Computed values

crystal, space group, system, theory, remark, result
zinc-blende gallium monophosphide, No. 216, "defect pair of substitutional oxygen on the phosphorus site and substitutional silicon on the gallium site, charge 0, Cs symmetry, local vibrational mode: the 3rd highest of 6", r2SCAN, -, change in harmonic vibrational frequency upon ¹⁸O labeling of the ¹⁶O atom of the defect -1.7 cm^-1; change in harmonic wavenumber when the defect's silicon-28 atom is replaced by silicon-30 -5.8 cm^-1
diamond-cubic Ge, Fd-3m, "S on Ge's site next to interstitial O, at the measured lattice, charge +2, Cs symmetry, local vibrational mode: the 3rd highest of 3", r2SCAN, -, harmonic frequency shift Δω for ³⁴S relative to ³²S at the defect's sulfur site -5.6 cm^-1
β-carborundum, -, "defect pair of substitutional boron on the carbon site and substitutional boron on the silicon site, 3C polytype, charge +1, C3v symmetry, local vibrational mode: the 2nd highest of 2, mostly of atoms other than the defect's B and B, 2-fold degenerate, in a phonon gap", r2SCAN, "its lab check passed, but had no case like this; a nearby empty level may soften the modes too much; may depend on the cell's size and k-points", harmonic isotope shift for ¹¹B → ¹⁰B at both B atoms of the defect 3.0 cm^-1
monoclinic zirconium(IV) oxide, No. 14, "defect pair of an oxygen self-interstitial and an oxygen self-interstitial, charge +1, at a 3-fold site of O, C1 symmetry, local vibrational mode: the 2nd highest of 2, mainly a stretch of O-O", r2SCAN, "its lab check passed, but had no case like this", "¹⁶O → ¹⁸O isotope shift of the harmonic frequency (both defect O atoms substituted) -26.2 cm^-1; Δω_harm (¹⁶O → ¹⁸O, one O at 1.47 Å from the defect O) -25.1 cm^-1"
ferroelectric orthorhombic hafnium(IV) oxide, -, "substitutional carbon on the oxygen site, charge +3, at a 4-fold site of O, C1 symmetry, local vibrational mode: the 2nd highest of 2, an asymmetric O-C-O stretch", r2SCAN, "its lab check passed, but had no case like this", harmonic isotope shift ν(¹³C) − ν(¹²C) for substitution of the defect C atom -25.0 cm^-1; ¹⁶O → ¹⁸O isotope shift of the harmonic frequency for an O atom 1.40 Å from the defect C atom -12.8 cm^-1
2H-WSe2, P63/mmc, "Nb on W's site next to interstitial H, 2H polytype, at the measured lattice, charge 0, C2v symmetry, local vibrational mode: the highest of 4", r2SCAN, -, change in harmonic wavenumber upon deuteration at the defect's H site -408.3 cm^-1; harmonic H/D frequency ratio with the defect's H replaced by D 1.411
cubic magnesium monoxide, No. 225, "defect pair of substitutional nitrogen on the oxygen site and substitutional sodium on the magnesium site, charge +4, Cs symmetry, local vibrational mode: the 3rd highest of 3", r2SCAN, "its lab check passed, but had no case like this", change in harmonic vibrational frequency on ¹⁵N labelling of the ¹⁴N atom of the defect -13.9 cm^-1
B4 zinc monoxide, -, "defect pair of substitutional copper on the zinc site and an interstitial lithium atom, charge 0, Cs symmetry, local vibrational mode: the 6th highest of 7, mostly of atoms other than the defect's Li, in a phonon gap", r2SCAN, "its lab check passed, but had no case like this", isotope shift Δω of the harmonic mode frequency for the ⁶Li defect relative to the ⁷Li defect 1.0 cm^-1
zinc-blende cadmium(II) telluride, No. 216, "defect pair of an interstitial hydrogen atom and an interstitial hydrogen atom, charge 0, D2d symmetry, local vibrational mode: the highest of 5, mainly a stretch of H-H", r2SCAN, -, harmonic isotopic wavenumber shift for H → D substitution at both H sites of the defect -1242.6 cm^-1; harmonic isotopic frequency ratio ω_H/ωD (D substituted at both H sites of the defect) 1.414
cuprite (red copper oxide), -, "interstitial hydrogen atom, charge +1, Cs symmetry, local vibrational mode: the 3rd highest of 6 found about its light atoms, a bend or wag of H across its bond to O", r2SCAN, the structure may be metastable in r2SCAN, ¹⁶O → ¹⁸O isotope shift of the harmonic frequency for an O atom 0.98 Å from the defect H atom -3.0 cm^-1
2H-moly disulfide, No. 194, "defect pair of substitutional fluorine on the sulfur site and substitutional oxygen on the sulfur site, 2H polytype, at the measured lattice, charge 0, Cs symmetry, local vibrational mode: the 2nd highest of 4", r2SCAN, -, change in harmonic vibrational frequency upon ¹⁸O labeling of the ¹⁶O atom of the defect -25.4 cm^-1
HfZrO4, Pc, "N on O's site next to Y on Hf's site, polar orthorhombic phase, Hf and Zr in alternate (001) planes, charge +3, at a 3-fold site of O, C1 symmetry, local vibrational mode: the highest of 2", r2SCAN, "its lab check passed, but had no case like this", change in harmonic vibrational frequency on ¹⁵N labelling of the ¹⁴N atom of the defect -21.3 cm^-1; ¹⁶O → ¹⁸O isotope shift of the harmonic frequency for an O atom 1.34 Å from the defect N atom -20.8 cm^-1
wurtzite gallium mononitride, No. 186, "defect pair of substitutional silicon on the gallium site and a vacancy on the gallium sublattice, charge -2, C1 symmetry, local vibrational mode: the 6th highest of 6 found about its light atoms, in a phonon gap", r2SCAN, "its lab check passed, but had no case like this; the defect has a further local mode, which wasn't calculated", change in harmonic wavenumber when the defect's silicon-28 atom is replaced by silicon-30 -6.2 cm^-1
cubic diamond (carbon), -, "defect pair of sulfur at a substitutional site and an interstitial hydrogen atom, charge +1, C3v symmetry, local vibrational mode: the highest of 2, mainly a stretch of S-H", r2SCAN, -, "change in harmonic wavenumber upon deuteration at the defect's H site -899.6 cm^-1; harmonic H/D frequency ratio with the defect's H replaced by D 1.397; Δω_harm (³²S → ³⁴S, one S at 1.27 Å from the defect H atom) -2.0 cm^-1"
zinc-blende GaAs, F-43m, "B on Ga's site next to Zn on Ga's site, charge -1, Cs symmetry, local vibrational mode: the 2nd highest of 3", r2SCAN, -, harmonic vibrational frequency shift on substituting ¹⁰B for the defect's ¹¹B 22.1 cm^-1
hexagonal germanium(IV) oxide, -, "substitutional silicon on the germanium site, charge 0, C2 symmetry, local vibrational mode: the 2nd highest of 10", r2SCAN, "its lab check passed, but had no case like this; may lie within the host's longitudinal optical band", change in harmonic wavenumber when the defect's silicon-28 atom is replaced by silicon-30 -6.9 cm^-1